Computed values

[HSE06 on r2SCAN geometries] amorphous oxide of Ga and Zn in the atomic ratio 2:1, Ga atom (bonded to 4 O; 3.68 Å from the defect) at interstitial H (charge -1; as a hydroxyl; nearest metals Zn at 2.6 Å, Zn at 2.6 Å, Zn at 2.6 Å, Zn at 2.7 Å and Zn at 2.7 Å) (remark: such values missed their lab check; a learned potential made the glass; metals trap two of the electrons, and in HSE06 such forms are almost never as stable as charge +1; includes a lasting rearrangement of the glass): nuclear quadrupole coupling constant C_Q of ⁷¹Ga = 12.8 MHz
[r2SCAN meta-GGA] InGaZnO4 (amorphous), Ga atom (bonded to 5 O; to 4 O without the defect; 2.48 Å from the defect) at interstitial H (charge -1; as a hydroxyl; nearest metals Zn at 2.3 Å, Ga at 2.5 Å, Zn at 2.8 Å, Ga at 2.9 Å and Ga at 3.2 Å) (remark: such values missed their lab check; a learned potential made the glass; it may ionize in a larger cell; metals trap two of the electrons, and in HSE06 such forms are almost never as stable as charge +1; includes a lasting rearrangement of the glass): nuclear quadrupole coupling constant C_Q of ⁷¹Ga = 29.8 MHz, electric-field-gradient (EFG) asymmetry η = 0.42
[LAK on r2SCAN geometries] amorphous In-Ga oxide (In:Ga = 1:5), Ga atom (bonded to 4 O at 1.81 to 1.87 Å), defect-free, quenched sample 2 (remark: such values missed their lab check; a learned potential made the glass): nuclear quadrupole coupling constant C_Q of ⁷¹Ga = 21.9 MHz
[HSE06 on r2SCAN geometries] a-InGaZnO (In:Ga:Zn = 4:1:1), Ga atom (bonded to 5 O; 3.35 Å from the defect) at interstitial H (charge -1; as H on metal; nearest metals In at 1.8 Å, Zn at 2.1 Å, In at 2.6 Å, Zn at 2.8 Å and In at 3.0 Å) (remark: such values missed their lab check; a learned potential made the glass; usually not the lowest form at this charge): nuclear quadrupole coupling constant C_Q of ⁷¹Ga = 24.1 MHz
[r2SCAN meta-GGA] amorphous In-Ga-Zn oxide (In:Ga:Zn = 1:2:1), Ga atom (bonded to 4 O at 1.82 to 1.89 Å) (the lower in coupling of 2 such), defect-free, quenched sample 2 (remark: such values missed their lab check; a learned potential made the glass): nuclear quadrupole coupling constant C_Q of ⁷¹Ga = -13.0 MHz, electric-field-gradient (EFG) asymmetry η = 0.88
[HSE06 on r2SCAN geometries] Ga2O3 (amorphous), Ga atom (bonded to 5 O; to 4 O without the defect; 3.70 Å from the defect) at an O vacancy holding one H (charge -1; as H on metal; the missing O was bonded to 3 Ga; nearest metals Ga at 1.3 Å, Ga at 1.8 Å, Ga at 2.5 Å, Ga at 3.0 Å and Ga at 3.1 Å) (remark: such values missed their lab check; a learned potential made the glass; metals trap two of the electrons, and in HSE06 such forms are almost never as stable as charge +1; the sign means little, as η is near 1): nuclear quadrupole coupling constant C_Q of ⁷¹Ga = -11.8 MHz
[HSE06 on r2SCAN geometries] amorphous In-Ga-Zn oxide (In:Ga:Zn = 2:3:1), Ga atom (bonded to 4 O; 3.17 Å from the defect) at interstitial H (charge +1; as a hydroxyl; nearest metals Ga at 2.4 Å, In at 2.6 Å, In at 2.9 Å, Zn at 3.0 Å and Ga at 3.1 Å) (remark: such values missed their lab check; a learned potential made the glass; includes a lasting rearrangement of the glass): nuclear quadrupole coupling constant C_Q of ⁷¹Ga = 22.2 MHz
[r2SCAN meta-GGA] amorphous In-Ga oxide (In:Ga = 1:1), Ga atom (bonded to 6 O; 3.30 Å from the defect) at an O vacancy holding two H (charge +2; as one H on metal and a hydroxyl; the missing O was bonded to 1 In and 2 Ga; nearest metals Ga at 1.6 Å, In at 2.1 Å, Ga at 2.7 Å, Ga at 3.0 Å and In at 3.2 Å) (remark: such values missed their lab check; a learned potential made the glass): nuclear quadrupole coupling constant C_Q of ⁷¹Ga = -13.6 MHz, electric-field-gradient (EFG) asymmetry η = 0.51
[r2SCAN meta-GGA] a-InGaZnO (In:Ga:Zn = 1:1:4), Ga atom (bonded to 4 O; 2.72 Å from the defect) at an O vacancy holding two H (charge 0; as two H on metals; the missing O was bonded to 1 In and 3 Zn; nearest metals Zn at 1.9 Å, Zn at 2.1 Å, Zn at 2.3 Å, In at 2.6 Å and Zn at 3.1 Å) (remark: such values missed their lab check; a learned potential made the glass): nuclear quadrupole coupling constant C_Q of ⁷¹Ga = 13.1 MHz, electric-field-gradient (EFG) asymmetry η = 0.66
[r2SCAN meta-GGA] amorphous In-Ga-Zn oxide (In:Ga:Zn = 1:4:1), Ga atom (neighbours O at 1.84, 1.93, 1.96 and 2.08 Å; H at 1.60 Å; nearest metal Ga at 2.86 Å; 1.6 Å from the defect) at interstitial H (charge -1; as H on metal; nearest metals Ga at 1.6 Å, Ga at 1.7 Å, Ga at 2.9 Å, Ga at 3.1 Å and Ga at 3.2 Å) (remark: such values missed their lab check; a learned potential made the glass; usually not the lowest form at this charge): nuclear quadrupole coupling constant C_Q of ⁷¹Ga = -15.7 MHz, electric-field-gradient (EFG) asymmetry η = 0.19
[r2SCAN meta-GGA] a-InGaZnO (In:Ga:Zn = 1:3:2), Ga atom (bonded to 4 O; 3.27 Å from the defect) at an O vacancy (charge +2; the missing O was bonded to 1 In, 1 Ga and 1 Zn; nearest metals Zn at 2.4 Å, In at 2.9 Å, Ga at 3.2 Å, Ga at 3.3 Å and Ga at 3.4 Å) (remark: such values missed their lab check; a learned potential made the glass): nuclear quadrupole coupling constant C_Q of ⁷¹Ga = 23.3 MHz, electric-field-gradient (EFG) asymmetry η = 0.36
[r2SCAN with semicore states] amorphous oxide of Ga and Zn in the atomic ratio 5:1, Ga atom (bonded to 5 O at 1.90 to 1.99 Å) (the lower in coupling of 2 such), quenched, defect-free, sample ID 2 (remark: such values missed their lab check; a learned potential made the glass): nuclear quadrupole coupling constant C_Q of ⁷¹Ga = -15.4 MHz
[r2SCAN meta-GGA] amorphous oxide of In and Ga in the atomic ratio 3:1, Ga atom (bonded to 4 O; 3.73 Å from the defect) at interstitial H (charge -1; as H on metal; nearest metals In at 1.8 Å, In at 2.0 Å, Ga at 2.8 Å, In at 3.0 Å and Ga at 3.7 Å) (remark: such values missed their lab check; a learned potential made the glass; usually not the lowest form at this charge): nuclear quadrupole coupling constant C_Q of ⁷¹Ga = -14.6 MHz, electric-field-gradient (EFG) asymmetry η = 0.26
[LAK on r2SCAN geometries] a-InGaZnO (In:Ga:Zn = 2:2:1), Ga atom (bonded to 4 O; 3.87 Å from the defect) at interstitial H (charge -1; as H on metal; nearest metals Ga at 1.6 Å, Ga at 2.4 Å, Zn at 2.5 Å, Zn at 3.0 Å and In at 3.5 Å) (remark: such values missed their lab check; a learned potential made the glass; usually not the lowest form at this charge; includes a lasting rearrangement of the glass): nuclear quadrupole coupling constant C_Q of ⁷¹Ga = -26.2 MHz
[r2SCAN meta-GGA] a-InGaZnO (In:Ga:Zn = 2:1:1), Ga atom (neighbours O at 1.84, 1.86 and 1.94 Å; H at 1.58 Å; nearest metal Zn at 2.85 Å; 1.58 Å from the defect) at an O vacancy holding two H (charge 0; as two H on metals; the missing O was bonded to 1 In, 1 Ga and 1 Zn; nearest metals Zn at 1.5 Å, Ga at 2.0 Å, In at 2.2 Å, Ga at 2.8 Å and Zn at 3.7 Å) (remark: such values missed their lab check; a learned potential made the glass; the sign means little, as η is near 1): nuclear quadrupole coupling constant C_Q of ⁷¹Ga = -20.7 MHz, electric-field-gradient (EFG) asymmetry η = 0.93
[HSE06 on r2SCAN geometries] a-InGaZnO (In:Ga:Zn = 1:3:6), Ga atom (with a share of the trapped electrons; neighbours O at 1.90, 1.92 and 1.92 Å; nearest metal Zn at 2.45 Å; 1.6 Å from the defect) at an O vacancy (charge 0; the missing O was bonded to 1 Ga and 2 Zn; nearest metals Zn at 1.6 Å, Ga at 1.6 Å, Zn at 2.2 Å, Zn at 2.6 Å and Ga at 3.3 Å) (remark: such values missed their lab check; a learned potential made the glass): nuclear quadrupole coupling constant C_Q of ⁷¹Ga = -24.0 MHz, electric-field-gradient (EFG) asymmetry η = 0.23
[LAK on r2SCAN geometries] amorphous In-Ga-Zn oxide (In:Ga:Zn = 3:1:2), Ga atom (bonded to 4 O; 3.67 Å from the defect) at interstitial H (charge -1; as a hydroxyl; nearest metals Ga at 2.4 Å, In at 2.6 Å, Zn at 2.7 Å, In at 2.7 Å and In at 2.9 Å) (remark: such values missed their lab check; a learned potential made the glass; metals trap two of the electrons, and in HSE06 such forms are almost never as stable as charge +1; includes a lasting rearrangement of the glass): nuclear quadrupole coupling constant C_Q of ⁷¹Ga = 7.7 MHz
[r2SCAN meta-GGA] amorphous oxide of In and Ga in the atomic ratio 1:2, Ga atom (bonded to 5 O; 3.48 Å from the defect) at an O vacancy holding two H (charge +2; as one H on metal and a hydroxyl; the missing O was bonded to 1 In and 2 Ga; nearest metals Ga at 1.8 Å, In at 2.1 Å, Ga at 2.2 Å, In at 3.3 Å and Ga at 3.6 Å) (remark: such values missed their lab check; a learned potential made the glass; the structure isn't a minimum in HSE06): nuclear quadrupole coupling constant C_Q of ⁷¹Ga = -10.4 MHz, electric-field-gradient (EFG) asymmetry η = 0.79
[HSE06 on r2SCAN geometries] a-InGaZnO (In:Ga:Zn = 4:2:3), Ga atom (bonded to 5 O at 1.88 to 2.05 Å), quenched, defect-free, sample ID 5 (remark: such values missed their lab check; a learned potential made the glass): nuclear quadrupole coupling constant C_Q of ⁷¹Ga = 9.9 MHz
[HSE06 on r2SCAN geometries] amorphous Ga-Zn oxide (Ga:Zn = 1:5), Ga atom (bonded to 4 O; 3.73 Å from the defect) at interstitial H (charge -1; as a hydroxyl; nearest metals Ga at 2.4 Å, Zn at 2.5 Å, Zn at 2.5 Å, Zn at 2.6 Å and Zn at 3.0 Å) (remark: such values missed their lab check; a learned potential made the glass; it may ionize in a larger cell; metals trap two of the electrons, and in HSE06 such forms are almost never as stable as charge +1; includes a lasting rearrangement of the glass): nuclear quadrupole coupling constant C_Q of ⁷¹Ga = -20.1 MHz
[r2SCAN meta-GGA] amorphous In-Ga oxide (In:Ga = 2:1), Ga atom (bonded to 4 O; 2.64 Å from the defect) at an O vacancy holding two H (charge 0; as two H on metals; the missing O was bonded to 3 In and 1 Ga; nearest metals Ga at 1.9 Å, In at 2.2 Å, In at 2.3 Å, In at 2.5 Å and In at 3.4 Å) (remark: such values missed their lab check; a learned potential made the glass; the sign means little, as η is near 1): nuclear quadrupole coupling constant C_Q of ⁷¹Ga = 17.4 MHz, electric-field-gradient (EFG) asymmetry η = 1